Simulation summary

* Cd3Ir2Sc3 (P-62m): PBEsol V/N 19 Å^3/atom
* Ta3NaK2O9 (P-3m1): PBEsol (remark: doubtful) orientationally averaged effective hole mass (harmonic average) 1.500 m₀